First-principles data

* F-terminated Si(100)-(2×1) (one F per dimer atom), etch step (*Ge)2(*SiF)SiF + HF(g) → (*Ge)(*SiF)SiF2 + *GeH (HF breaking the Si-Ge back bond; Ge in place of two of the site's Si neighbours), 1.18 nm² slab model: r2SCAN+rVV10 (remark: its k-points omit Γ, so the gap may be too wide) slab valence band maximum (VBM) including surface states, relative to vacuum, before reaction -6.71 eV, E_LUMO (slab, before reaction, vs. vacuum) -5.28 eV
* methylated amorphous SiO2 (a model of SiOCH), with 2.8 Si-CH3 and 1.4 OH per nm², full inhibitor layer of aniline (bound by aniline → C6H6N* + H*, opening a bond of the surface), 1.45 nm² cell, 4.1 molecules per nm²: r2SCAN+rVV10 (remark: one patch of a glass that a learned potential made; sensitive to the site; the slab may have a lower form; this layer may not form) energy of the highest occupied electronic state of the slab with respect to the vacuum level -5.00 eV, LUMO energy of the slab relative to the vacuum level -1.34 eV